Cr$_4$P$_3$ (No. 12) by DFT (r2SCAN) -> average QTAIM atomic volume of Cr 10.3 Å3, average QTAIM atomic volume of P 18.5 Å3
Zn2GaSiAs4 (I-42m) by DFT (r2SCAN) -> ε$_2$ at 0.5 eV excluding the intraband (Drude) term 19, ε$_2$ at 0.75 eV excluding the intraband (Drude) term 6.9, ε$_2$ at 1 eV excluding the intraband (Drude) term 4.7, ε$_2$ at 1.25 eV excluding the intraband (Drude) term 4.0, ε$_2$ at 1.5 eV excluding the intraband (Drude) term 3.4, ε$_2$ at 2 eV excluding the intraband (Drude) term 1.5